ωB97M-V/C-PCM//B3LYP-D4 run on aqueous reaction H2O2 + H14OSi9 (SMILES O[Si]12[SiH2][SiH]3[SiH2][SiH]([SiH2][SiH]1[SiH2]3)[SiH2]2) → H2O + H14O2Si9 (SMILES O[Si]12O[SiH]3[SiH2][SiH]([SiH2][SiH]([SiH2]3)[SiH2]1)[SiH2]2), solutes in molecular (undissociated) form, 1 M in pure water, implicit solvation only (remark: checked against only a few measurements) finished: Gibbs energy of reaction at 25 °C = -508.4 kJ/mol
LC-ωPBE-D3(BJ)/SMD//B3LYP-D4 run on aqueous reaction with reactants HF and Ge(OH)(GeH3)2(SiH3) and products GeF(OH)(GeH3)2 and SiH4, solutes in molecular (undissociated) form, 1 M in pure water, implicit solvation only (remark: checked against only a few measurements; the continuum hydrates HF too weakly) finished: Gibbs energy of reaction at 25 °C = -51.5 kJ/mol
LC-ωPBE-D3(BJ)/SMD//B3LYP-D4 run on aqueous reaction with reactants SiF3(GeH3) and H2O2 and products SiF3(OGeH3) and H2O, solutes in molecular (undissociated) form, 1 M in pure water, implicit solvation only (remark: checked against only a few measurements) finished: Gibbs energy of reaction at 25 °C = -461.7 kJ/mol
LC-ωPBE-D3(BJ)/SMD//B3LYP-D4 run on process H2O2 + Ti(OH)3(OSi(OH)3) → Ti(OH)3(OOH) + Si(OH)4 in the aqueous phase, solutes in molecular (undissociated) form, 1 M in pure water, implicit solvation only (remark: checked against only a few measurements) finished: Gibbs energy of reaction at 25 °C = 7.5 kJ/mol
ωB97M-V/SMD//B3LYP-D4 run on aqueous reaction with reactants SiF(CH3)2(OSiH3) and HF and products SiF2(CH3)2 and SiH3(OH), solutes in molecular (undissociated) form, 1 M in pure water, implicit solvation only (remark: checked against only a few measurements; the continuum hydrates HF too weakly) finished: Gibbs energy of reaction at 25 °C = -32.0 kJ/mol, electronic energy of reaction = -26.8 kJ/mol
PBE0-D3(BJ)/SMD//B3LYP-D4 run on aqueous reaction H8F2O5Si5 (SMILES F[Si]1(F)O[SiH2]O[SiH2]O[SiH2]O[SiH2]O1) + H2O → SiF2(OH)(OSiH2OSiH2OSiH2OSiH2OH), solutes in molecular (undissociated) form, 1 M in pure water, implicit solvation only (remark: checked against only a few measurements) finished: Gibbs energy of reaction at 25 °C = 21.4 kJ/mol
r2SCAN-D4/SMD//B3LYP-D4 run on formation of Si(OH)3(OC(O)(CH3)) and SiH3(OH) from CH3COOH and Si(OH)3(OSiH3) in water, solutes in molecular (undissociated) form, 1 M in pure water, implicit solvation only (remark: checked against only a few measurements) finished: Gibbs energy of reaction at 25 °C = 28.5 kJ/mol
DLPNO-CCSD(T)/CBS//B3LYP-D4 plus ωB97M-V/SMD solvation run on the aqueous reaction HF + B(NH2)2(NHB(OH)(NH2)) → B(NH2)3 + BF(OH)(NH2), undissociated molecules at 1 mol/L in pure water, no explicit solvent (remark: ωB97M-V favors borates' fluorination far too much, to judge by measurements; the continuum hydrates HF too weakly) finished: Gibbs energy of reaction at 25 °C = -55.7 kJ/mol
DLPNO-CCSD(T)/CBS//B3LYP-D4 plus ωB97M-V/SMD solvation run on aqueous reaction with reactants HF and Si(OH)3(OBF2) and products BF3 and Si(OH)4, solutes in molecular (undissociated) form, 1 M in pure water, implicit solvation only (remark: ωB97M-V favors borates' fluorination far too much, to judge by measurements; the continuum hydrates HF too weakly) finished: Gibbs energy of reaction at 25 °C = -12.9 kJ/mol
LC-ωPBE-D3(BJ)/SMD//B3LYP-D4 run on aqueous reaction with reactants H2O and SiH2(OH)(SiH2OH) and products SiH2(OH)2 and SiH3(OH), solutes in molecular (undissociated) form, 1 M in pure water, implicit solvation only (remark: checked against only a few measurements) finished: Gibbs energy of reaction at 25 °C = -114.0 kJ/mol
r2SCAN-D4/SMD//B3LYP-D4 run on aqueous reaction with reactants H2O2 and SiCl(SiH3)3 and products HCl and Si(OOH)(SiH3)3, solutes in molecular (undissociated) form, 1 M in pure water, implicit solvation only (remark: checked against only a few measurements) finished: Gibbs energy of reaction at 25 °C = 31.9 kJ/mol
DLPNO-CCSD(T)/CBS//B3LYP-D4 plus ωB97M-V/SMD solvation run on aqueous reaction with reactants HCl and GaCl2(SbH2)(H2O) and products GaCl3(H2O) and SbH3, solutes in molecular (undissociated) form, 1 M in pure water, implicit solvation only (remark: checked against only a few measurements) finished: Gibbs energy of reaction at 25 °C = -45.5 kJ/mol
LC-ωPBE-D3(BJ)/SMD//B3LYP-D4 run on aqueous reaction with reactants H2O2 and Si(OH)3(OSiH3) and products Si(OH)3(OOH) and SiH3(OH), solutes in molecular (undissociated) form, 1 M in pure water, implicit solvation only (remark: checked against only a few measurements) finished: Gibbs energy of reaction at 25 °C = 32.7 kJ/mol
ωB97M-V/SMD//B3LYP-D4 run on aqueous reaction with reactants CH3C(O)OOH and SiH(GeH3)(SiH3)2 and products CH3COOH and SiH(GeH3)(SiH3)(OSiH3), solutes in molecular (undissociated) form, 1 M in pure water, implicit solvation only (remark: checked against only a few measurements) finished: Gibbs energy of reaction at 25 °C = -483.1 kJ/mol, electronic energy of reaction = -488.8 kJ/mol
DLPNO-CCSD(T)/CBS//B3LYP-D4 plus ωB97M-V/SMD solvation run on the aqueous reaction CH3C(O)OOH + SiHF2(GeH3) → CH3COOH + SiHF2(OGeH3), undissociated molecules at 1 mol/L in pure water, no explicit solvent (remark: checked against only a few measurements) finished: Gibbs energy of reaction at 25 °C = -488.7 kJ/mol
ωB97M-V/SMD//B3LYP-D4 run on reaction of H3PO4 with Hf(OH)3(OHfF(OH)2) in aqueous solution to form P(O)(OH)2(OHfF(OH)2) and Hf(OH)4, solutes in molecular (undissociated) form, 1 M in pure water, implicit solvation only (remark: checked against only a few measurements) finished: Gibbs energy of reaction at 25 °C = -14.9 kJ/mol, electronic energy of reaction = -9.1 kJ/mol
PBE0-D3(BJ)/SMD//B3LYP-D4 run on aqueous reaction with reactants HF and SiF(OSiH3)3 and products SiF2(OSiH3)2 and SiH3(OH), solutes in molecular (undissociated) form, 1 M in pure water, implicit solvation only (remark: checked against only a few measurements; the continuum hydrates HF too weakly) finished: Gibbs energy of reaction at 25 °C = -21.8 kJ/mol
ωB97M-V/SMD//B3LYP-D4 run on process HF + Si(OH)3(OGa(OH)2(H2O)) → Si(OH)4 + GaF(OH)2(H2O) in the aqueous phase, solutes in molecular (undissociated) form, 1 M in pure water, implicit solvation only (remark: checked against only a few measurements; the continuum hydrates HF too weakly) finished: Gibbs energy of reaction at 25 °C = -30.7 kJ/mol, electronic energy of reaction = -13.9 kJ/mol
DLPNO-CCSD(T)/CBS//B3LYP-D4 plus ωB97M-V/SMD solvation run on the aqueous reaction HCl + Sn(OH)3(OGa(OH)2(H2O)) → Ga(OH)3(H2O) + SnCl(OH)3, undissociated molecules at 1 mol/L in pure water, no explicit solvent (remark: checked against only a few measurements) finished: Gibbs energy of reaction at 25 °C = -53.6 kJ/mol
ωB97M-V/C-PCM//B3LYP-D4 run on aqueous reaction with reactants H2O2 and SiF3(SiH2OH) and products H2O and SiF3(OSiH2OH), solutes in molecular (undissociated) form, 1 M in pure water, implicit solvation only (remark: checked against only a few measurements) finished: Gibbs energy of reaction at 25 °C = -574.1 kJ/mol
LC-ωPBE-D3(BJ)/SMD//B3LYP-D4 run on formation of SiF(OH)2(OP(O)(OH)2) and SiH3(OH) from H3PO4 and SiF(OH)2(OSiH3) in water, solutes in molecular (undissociated) form, 1 M in pure water, implicit solvation only (remark: checked against only a few measurements) finished: Gibbs energy of reaction at 25 °C = 16.7 kJ/mol
LC-ωPBE-D3(BJ)/SMD//B3LYP-D4 run on aqueous reaction CH3C(O)OOH + H14Si9 (SMILES [SiH2]1[SiH]2[SiH2][SiH]3[SiH2][SiH]1[SiH2][SiH]3[SiH2]2) → CH3COOH + H14OSi9 (SMILES O[Si]12[SiH2][SiH]3[SiH2][SiH]([SiH2][SiH]1[SiH2]3)[SiH2]2), solutes in molecular (undissociated) form, 1 M in pure water, implicit solvation only (remark: checked against only a few measurements) finished: Gibbs energy of reaction at 25 °C = -399.5 kJ/mol
PBE0-D3(BJ)/SMD//B3LYP-D4 run on the aqueous reaction HCl + [Si(OH)3(OIn(OH)3)]⁻ → Si(OH)4 + [InCl(OH)3]⁻, undissociated molecules at 1 mol/L in pure water, no explicit solvent (remark: checked against only a few measurements) finished: Gibbs energy of reaction at 25 °C = -78.7 kJ/mol
r2SCAN-D4/SMD//B3LYP-D4 run on aqueous reaction with reactants CH3C(O)OOH and Si(OH)(GeH3)(SiH3)2 and products CH3COOH and Si(OH)(GeH3)(SiH3)(OSiH3), solutes in molecular (undissociated) form, 1 M in pure water, implicit solvation only (remark: checked against only a few measurements) finished: Gibbs energy of reaction at 25 °C = -499.1 kJ/mol
ωB97M-V/SMD//B3LYP-D4 run on aqueous reaction H8F2O5Si5 (SMILES F[Si]1(F)O[SiH2]O[SiH2]O[SiH2]O[SiH2]O1) + H3PO4 → SiF2(OP(O)(OH)2)(OSiH2OSiH2OSiH2OSiH2OH), solutes in molecular (undissociated) form, 1 M in pure water, implicit solvation only (remark: checked against only a few measurements) finished: Gibbs energy of reaction at 25 °C = 40.5 kJ/mol, electronic energy of reaction = -17.0 kJ/mol
ωB97M-V/SMD//B3LYP-D4 run on aqueous reaction with reactants CH3C(O)OOH and Si(OH)(CH3)(SiH3)2 and products CH3COOH and Si(OH)(CH3)(SiH3)(OSiH3), solutes in molecular (undissociated) form, 1 M in pure water, implicit solvation only (remark: checked against only a few measurements) finished: Gibbs energy of reaction at 25 °C = -538.2 kJ/mol, electronic energy of reaction = -545.9 kJ/mol
DLPNO-CCSD(T)/CBS//B3LYP-D4 plus ωB97M-V/SMD solvation run on aqueous reaction with reactants HF and GeH(GeH3)3 and products GeF(GeH3)3 and H2, solutes in molecular (undissociated) form, 1 M in pure water, implicit solvation only (remark: checked against only a few measurements; the continuum hydrates HF too weakly) finished: Gibbs energy of reaction at 25 °C = -15.6 kJ/mol
r2SCAN-D4/SMD//B3LYP-D4 run on formation of Si(OH)2(CH2SiH3)(OP(O)(OH)2) and SiH3(OH) from H3PO4 and Si(OH)2(OSiH3)(CH2SiH3) in water, solutes in molecular (undissociated) form, 1 M in pure water, implicit solvation only (remark: checked against only a few measurements) finished: Gibbs energy of reaction at 25 °C = 7.4 kJ/mol
LC-ωPBE-D3(BJ)/SMD//B3LYP-D4 run on the aqueous reaction HCl + InCl2(SbH2)(H2O) → InCl3(H2O) + SbH3, undissociated molecules at 1 mol/L in pure water, no explicit solvent (remark: checked against only a few measurements) finished: Gibbs energy of reaction at 25 °C = -20.3 kJ/mol
PBE0-D3(BJ)/SMD//B3LYP-D4 run on aqueous reaction with reactants HCl and Ga(OH)2(AsH2)(H2O) and products AsH3 and GaCl(OH)2(H2O), solutes in molecular (undissociated) form, 1 M in pure water, implicit solvation only (remark: checked against only a few measurements) finished: Gibbs energy of reaction at 25 °C = -62.6 kJ/mol
LC-ωPBE-D3(BJ)/SMD//B3LYP-D4 run on process HCl + Zr(OH)3(NHZr(OH)3) → Zr(OH)3(NH2) + ZrCl(OH)3 in the aqueous phase, solutes in molecular (undissociated) form, 1 M in pure water, implicit solvation only (remark: checked against only a few measurements) finished: Gibbs energy of reaction at 25 °C = -113.2 kJ/mol
PBE0-D3(BJ)/SMD//B3LYP-D4 run on aqueous reaction with reactants HF and SiH(GeH3)3 and products SiF(GeH3)3 and H2, solutes in molecular (undissociated) form, 1 M in pure water, implicit solvation only (remark: checked against only a few measurements; the continuum hydrates HF too weakly) finished: Gibbs energy of reaction at 25 °C = -61.1 kJ/mol